amorphous Nb2O5, reaction Nb-O + H2S → Nb-SH + H-O of one molecule with one Nb-O bond, at one 2.01 Å bond picked as typical, with the attacked Nb bonded to 5 O, and the leaving O to 2 Nb at an angle of 141° to the bond | PBE0-D3(BJ) on r2SCAN+rVV10 geometries (remark: a learned potential made the glass) | computed gap of the cell at Γ (before the molecule comes): 5.09 eV | computed gap of the cell at Γ (with the molecule beside it, before it reacts): 4.25 eV
In-Zn-O in the amorphous phase (In:Zn at. ratio 2:1), In atom (bonded to 6 O; 2.78 Å from the defect) at an O vacancy (charge +2; the missing O was bonded to 4 In; nearest metals In at 2.3 Å, In at 2.4 Å, In at 2.5 Å, In at 2.8 Å and Zn at 3.4 Å) | LAK on r2SCAN geometries (remark: such values missed their lab check, which had only other elements; a learned potential made the glass) | quadrupole coupling C_Q of ¹¹⁵In: -179 MHz
amorphous Ga-Zn oxide (Ga:Zn = 5:1), Zn atom (bonded to 4 O and 1 H; to 5 O without the defect; 2.23 Å from the defect) at interstitial H (charge -1; as H on metal; nearest metals Ga at 1.6 Å, Zn at 2.2 Å, Zn at 2.8 Å, Ga at 2.9 Å and Ga at 3.0 Å) | LAK on r2SCAN geometries (remark: such values missed their lab check; a learned potential made the glass; usually not the lowest form at this charge) | quadrupole coupling C_Q of ⁶⁷Zn: -27.2 MHz
an N dangling bond (backed by three Al) with Se in place of the N near the interface of Al2O3 on Al0.25Ga0.75N(0001), 1.3 Å into the Al0.25Ga0.75N from interface 2, the N face, (000-1), of Al0.25Ga0.75N against Al2O3 | HSE06 (remark: one site in one model; shallow levels aren't counted; the carrier is trapped on other atoms nearby) | stable charge with the Fermi level at the VBM of Al0.25Ga0.75N: 1 e | stable charge with the Fermi level at the CBM of Al0.25Ga0.75N: 0.00 e